1. C<sub>4</sub>H<sub>6</sub>Cl<sub>4</sub>N<sub>2</sub>Te (P-1): r2SCAN with spin–orbit coupling valence spin splitting 0.00 meV, valence spin splitting coefficient α 0.00 eV Å, conduction spin splitting 0.00 meV, conduction spin splitting coefficient α 0.00 eV Å
2. AsSeI (P2<sub>1</sub>/c): r2SCAN with spin–orbit coupling valence spin splitting 0.00 meV, valence spin splitting coefficient α 0.00 eV Å, conduction spin splitting 0.00 meV, conduction spin splitting coefficient α 0.00 eV Å